Computed values

crystal  symmetry  method  result
YGa2Sb  P4/mmm  r²SCAN  average QTAIM charge of Y 1.58 e; average QTAIM charge of Ga -0.37 e; average QTAIM charge of Sb -0.84 e
NbSbTe4  Cmc21  r²SCAN+rVV10  average QTAIM charge of Nb 1.28 e; average QTAIM charge of Sb 0.32 e; average QTAIM charge of Te -0.40 e